Computed values

HSE06 (relaxed in HSE06) predicts that one N atom replacing one O atom in a-InGaZnO4 at a reduced density of 4.75 g/cm³ (O site with d(O–Ga) = 1.82 Å and d(O–In) = 2.15, 2.16 Å in the defect-free cell, εF at CBM, μ = ½E(N2) and ½E(O2)) (remark: a learned potential made the glass; not checked against measurements, and a related check on crystals missed; one site in one model) has a defect formation energy E^f[X^q] for q = +1 of 6.44 eV, a defect formation energy E^f[X^q] for q = 0 of 4.57 eV and a defect formation energy E^f[X^q] for q = -1 of 3.74 eV.
ωB97M-V//ωB97X-D3(BJ) predicts that the gas-phase dissociation TaCl4(OiPr)⁺ → TaCl3(OiPr) + Cl⁺ (remark: not checked against measurements) has a 0 K dissociation energy of 7.19 eV.
rev-vdW-DF2 gives the reaction Cu(iPr-amd)* + O* → Cu(CH3CH(CH3)NC(CH3)NC(CH3)CH3)* + OH* on Cu(111) (iPr-amd: N,N'-diisopropylacetamidinate) (remark: this method missed its lab check) an E_act vs. separately adsorbed reactants of 0.70 eV.
rev-vdW-DF2 predicts that Al(N(CH3)3) dissociation to Al + N(CH3)3 (all species adsorbed on Ir(111)) has a d(Al–N) at the transition state for the bond being cleaved of 3.26 Å, an absolute value of the transition-state imaginary frequency, frozen slab of 78 1/cm, a net Bader charge on the adsorbate in the activated complex of 1.42 e and a ZPE correction to Ea,fwd of -0.08 eV.
DFT-r2SCAN predicts that a Zn atom (bonded to 4 O; 2.94 Å from the defect) at interstitial H (charge -1; as a hydroxyl; nearest metals Ga at 2.4 Å, Zn at 2.4 Å, Ga at 2.7 Å, Ga at 2.9 Å and Ga at 2.9 Å) in amorphous Ga-Zn oxide (Ga:Zn = 2:1) (remark: such values missed their lab check; a learned potential made the glass; metals trap two of the electrons, and in HSE06 such forms are almost never as stable as charge +1; includes a lasting rearrangement of the glass) has a C_Q(⁶⁷Zn) of 33.3 MHz and an electric field gradient asymmetry parameter of 0.21.
DFT-PBEsol gives the (2 1 -1) surface plane of WSi2 (tungsten silicide) (C11b structure, unreconstructed, vicinal to (110), third lowest-energy edge termination in PBEsol at midway chemical potentials, whose least coordinated atom is W with 5 neighbours, with 1 fewer Si atom per period than the crystal and its terraces would have) (remark: not checked against measurements) a work function Φ of 3.85 eV.
r²SCAN-D4//ωB97X-D3(BJ) predicts that the gas-phase dissociative ionization e⁻ + SiF(OMe)2 → Si(OMe)2 + F⁺ + 2 e⁻ (remark: not checked against measurements) has a thermochemical reaction threshold ΔE(0 K) of 22.30 eV.
r²SCAN+rVV10 gives a surface Si atom (bonded to O and 2 Si, and to O of the adsorbate; 1.5 Å below the adsorbate-free surface's top heavy atom) beside reacted MoO2Cl2 (inserted into a surface Si-Si bond) on Si(100)-(2×1) with every dimer capped by one OH and one H, the OH groups aligned on one side of the row (θ = 0.85 nm⁻²) (remark: other products may be lower) a r(Si-O) of 1.64 Å, a Si-Si bond length (min) of 2.34 Å, a length of the longest silicon–silicon bond of 2.35 Å and a length of the Si-O bond to the adsorbed species of 1.67 Å.
r²SCAN+rVV10 gives the reaction C (adatom) + Si (top layer) → C (top layer) + Si (adatom) (an adatom's exchange into the top layer) on clean Si(001)-(2×1) surface, εxx = εyy = −1.5% (2.29 nm² supercell) (remark: not checked against measurements) an energy of the products relative to the reactants of -0.46 eV.
rev-vdW-DF2 gives Al(acac)(CH3)2(ads) on Mo(110) (acac: acetylacetonate) (remark: some starts fell apart, so it may be short-lived) a closest H(ads)–Mo(surf) contact of 2.04 Å, a closest C(ads)–Mo(surf) contact of 2.23 Å, a closest O(ads)–Mo(surf) contact of 2.12 Å, a longest Al-C bond length in the adsorbate of 1.99 Å, a max. C-C bond length (adsorbate) of 1.51 Å and a longest Al-O bond length in the adsorbate of 1.86 Å.
HSE06 on r²SCAN geometries gives a missing arsenic atom in the arsenic-terminated core of the 30° Shockley partial in GaAs (gallium arsenide) in #216 (Burgers vector 1/6⟨112⟩, line along ⟨110⟩, glide plane (111), core structure: glide set, with its core atoms paired along the line, one defect per 16.0 Å of line) (remark: the same calculation in r2SCAN missed its lab check in Si; includes the potential of a charged line, which depends on the cell) a defect–dislocation interaction energy, attraction counted as positive, Fermi energy 0.12 eV above the valence band edge of 1.14 eV and a defect–dislocation interaction energy, attraction counted as positive, Fermi energy 0.93 eV above the valence band edge of 1.98 eV.
DFT-r2SCAN gives interstitial H near the interface of SiO2 on Si0.75Ge0.25(001) strained to Si (6.8 Å into the Si0.75Ge0.25 from interface 2, bonded to 1 Ge + 1 Si at charge +1, bonded to 1 Si at charge -1, Fermi level at the VBM of Si0.75Ge0.25, against H2 molecules) (remark: one site in one model; its depth differs with its charge; not checked against measurements) an E^f (q = -1) of 1.83 eV.
DFT-r2SCAN gives amorphous In-Ga-O (In:Ga = 1:5) containing one interstitial H2 molecule (mean across sites adjacent to voids) (remark: a learned potential made the glass; not checked against measurements) a barrier height of the easiest single hop of H2 to a new site, charge state 0 of 0.98 eV and a lowest single-step barrier for H2 → M–H + OH (q = 0) of 0.81 eV.
rev-vdW-DF2 on r²SCAN+rVV10 geometries predicts that one HF molecule in low-density amorphous SiO2 network (remark: not checked against measurements; the glass is a bond-switching model; in some cells one of the path's saddles is unconfirmed, so the barrier may be too low, or a lower path may be missing) has a 5-cell median of the bottleneck energy on the easiest permeation path through the glass, relative to the permeant in vacuum of -0.17 eV and an activation energy for diffusion, from the most stable site to the top of the easiest path through the glass (median of 5 cells) of 0.27 eV.
ωB97M-V/SMD//B3LYP-D4 gives the intermediate in the aqueous oxidation of the Si-H bond of SiH2(SiH3)-H (a cluster model of silicon) by peracetic acid (3 further explicit waters, etchant at 1 mol/L, multistep oxidation; at this point: adduct) a Wiberg bond order (WBO) of the silicon–hydrogen bond to the leaving group of 0.89, an IAO partial charge of the central Si of 0.53 e, an intrinsic atomic orbital (IAO) charge of the departing hydrogen of -0.17 e and a Wiberg bond index (WBI) for the new Si-O bond of 0.31.
r²SCAN-D4//ωB97X-D3(BJ) gives the gas-phase dissociation CrF5 → CrF4 + F (remark: not checked against measurements) a bond dissociation energy at 0 K of 2.01 eV.
HSE06 on r²SCAN+rVV10 geometries predicts that wurtzite-structure Al0.67Sc0.33N with 50% of its cation sites occupied by Ga (zero pressure, single Ga24Sc16Al8N48 SQS realization, lowest switching path found with all atoms free to move independently, 48 f.u.) (remark: not checked against measurements) has an activation barrier for ferroelectric switching of 73.7 meV per formula unit.
r²SCAN-D4/SMD//B3LYP-D4 gives Si–O bond scission in aqueous Si(OSiH3)2F-OSiH3, a molecular model of SiO2, by H2O with the aid of H2SO4 (extra explicit H2O: 3, etchant: 1 mol/L, preassociated, mechanism: associative) (remark: this method missed its lab check; the change with temperature is unreliable) a common logarithm of the transition-state theory (TST) rate per bond per second with 1 molar pre-associated etchant at 80 °C of 1.0 and a common logarithm of the transition-state theory (TST) rate per bond per second with 1 molar pre-associated etchant at 160 °C of 1.2.
transition-state theory on r²SCAN+rVV10 predicts that the reaction Si-O + HF → Si-F + H-O of one molecule with one Si-O bond in a-SiOₓ (x = 1.75, Si40O70 model) (one scissile bond of 1.63 Å selected for a low-lying transition state, with 4 O around the target Si and 2 Si around the leaving O, whose other bond is at 119° to it) (remark: not checked against measurements; the glass is a bond-switching model; the attacked bond doesn't fully break; no tunnelling or back reaction) has a decadic logarithm of the kinetic prefactor in s⁻¹ with the zero-point vibrational term at 25 °C of 13.9, a log10 of the reaction rate constant k in s⁻¹ at 400 °C, starting from the molecular precursor state beside the bond of 7.3, a common logarithm of the rate per bond in s⁻¹ at sorption equilibrium with 1 bar of gas at 400 °C of 2.7, a decadic logarithm of the kinetic prefactor in s⁻¹ with the zero-point vibrational term at 400 °C of 13.1, a log10 of the reaction rate constant k in s⁻¹ at 900 °C, starting from the molecular precursor state beside the bond of 9.5 and a common logarithm of the rate per bond in s⁻¹ at sorption equilibrium with 1 bar of gas at 900 °C of 3.9.
r²SCAN with HSE06 band edges gives Se on O's site in Si2ON2 in Cmc21 (in the growth that favours it most, with chemical potentials relative to the elements of -0.77 eV for Se and -4.66 eV for O) (remark: not converged with the cell's size; an unsure finite-size correction; not checked against measurements) a formation energy E_f of the defect with charge +2 for a Fermi level at the top of the valence band of 0.32 eV.
ωB97M-V//ωB97X-D3(BJ) gives the gas-phase dissociative electron attachment e⁻ + Cu(acac)(SMe2) → Cu(SMe2)⁻ (as loosely held pieces) + acac (acac: acetylacetonato) (remark: not checked against measurements; a ground state's spin is unsure) a thermochemical reaction threshold ΔE(0 K) of 3.32 eV.
TASK gives a Si dangling bond (backed by three Si) near the interface of SiO2 on Si(001) under 1.5% biaxial tension (Si side of interface 2, d = 0.9 Å) (remark: one site in one model; the same calculation in HSE06 failed its lab check) a defect effective U parameter centered on charge state 0 of 1.20 eV.
transition-state theory on ωB97M-V//r²SCAN+rVV10 predicts that the reaction [C2H3O2]* + Mo(NtBu)2(NMe2)2 → NMe2* + [C2H3O2]Mo(NtBu)2(NMe2) (Mo(NtBu)2(NMe2)2 = bis(tert-butylimido)bis(dimethylamido)molybdenum) at a full inhibitor layer of acetic acid (bound by AcOH + NH2* → C2H3O2* + NH3; 4.3 per nm²), less one molecule per cell, on a-Si3N4 with 4.3 NH2/nm² and 4.3 NH/nm² (1.16 nm² surface unit cell, gas-phase pressure of 10 Pa) (remark: not checked against measurements; an unconfirmed saddle; its edge-sharing tetrahedra may be unusually reactive; one patch of a glass that a learned potential made; the slab has a lower form; with estimated vibrations) has a log10 of the forward rate constant from the adsorbed state (s⁻¹) at 250 °C of -12.0.
DFT-r2SCAN gives Al at the C position (Al(C)) in NbC (niobium carbide) in #225 (remark: not checked against measurements) a heat of solution of aluminum (references: bulk Al, diamond-phase carbon) of 4.84 eV.
r²SCAN+rVV10 gives gaseous InF(CH3)2 a dimerisation energy per dimer, negative if bound of -2.12 eV.
r²SCAN-D4/SMD//B3LYP-D4 with 12 explicit outer waters predicts that the aqueous equilibrium [Co(NH3)5(H2O)]³⁺ + NH3 ⇌ [Co(NH3)6]³⁺ + H2O (remark: the same calculation in ωB97M-V/SMD missed its lab check; the method's mean absolute error on like measurements is 1.9 log units) has a lg K for complex formation at 25 °C of 5.8.
optB88-vdW//rev-vdW-DF2 gives Ru–CH2CHCHCH2 bond cleavage in adsorbed Ru(CH2CHCHCH2), giving Ru* + CH2CHCHCH2*, on Ru(10-15) (remark: this method puts whole depositions too far uphill) a surface reaction energy ΔE, each adsorbate in its own cell of -0.16 eV.
DFT-r2SCAN predicts that polar orthorhombic (Pca21) Hf0.5Zr0.5O2 with Ti on 6.25% of the cation sites ((001) film at +2% biaxial strain, one quasi-random Hf15Zr15Ti2O64 cell, single domain, axis 1 the long one and 3 along the polarization as counted from fluorite) (remark: not checked against measurements) has a piezoelectric constant e33 of -2.31 C/m², a piezoelectric constant e31 of -4.25 C/m², a piezoelectric constant e32 of -2.29 C/m², a piezoelectric constant e15 of -0.87 C/m² and a piezoelectric constant e24 of 0.46 C/m².
r²SCAN+rVV10 predicts that the reaction Si(nBu)(OH)3 → C4H11O3Si* + H* (by O-H scission; Si(nBu)(OH)3 = butyltrihydroxysilane) on clean (110) surface of tungsten (surface cell area 1.13 nm²) has a dTS(O–H) of the bond cleaved in the reaction of 1.20 Å and a TS imaginary frequency (lower bound) of 1238 1/cm.
r²SCAN+rVV10 gives InMe3 adsorbed on hydroxylated hexagonal La2O3(0001), with 10.0 OH per nm² (associative (non-dissociative) adsorption at 0.83 nm⁻²) (remark: not checked against measurements; one of several forms of this termination; the surface is metastable, as it has a lower form; a bond of the surface opens) an adsorption energy (negative if bound) of -1.61 eV.
r²SCAN on r²SCAN+rVV10 geometries gives the adsorbed product of the step SiMe2(NMe2)2 → SiMe2(NMe2)* + NMe2* on bare α-Al2O3(0001) (coverage 0.73 per nm²) (remark: the product may have lower forms) a ΔE_vac relative to the adsorbate-free surface of -0.05 eV.
r²SCAN ΔSCF on r²SCAN+rVV10 geometries gives a surface Ru atom (bonded to 6 Al and 4 Ru, and to 2 Cl of the adsorbate; 0.1 Å above the adsorbate-free surface's top heavy atom) beside reacted Si2Cl6 (split into Cl3Si2 (on Ru) and 3 × Cl (on Al and Ru)) on clean (110) surface of RuAl (θ = 1.00 nm⁻²) (remark: its lab check passed, but had no case like this; other products may be lower) a Ru 3d5/2 chemical shift referenced to the substrate's own Ru 3d5/2 line of 0.32 eV, a Ru 3d5/2 core-level shift excluding final-state screening, relative to the same line of the substrate of 0.46 eV and a Ru 3d5/2 final-state shift vs. the substrate line of -0.14 eV.